DFT results

r²SCAN+rVV10 gives the reaction N-H* + TiF4 → N-TiF3* + HF (first ligand exchange) on β-Si3N4(0001) functionalized with 6.0 NH2 and 6.0 NH per square nanometer (1.50 nm² supercell) a length of the new Ti-N bond in the product of 1.83 Å.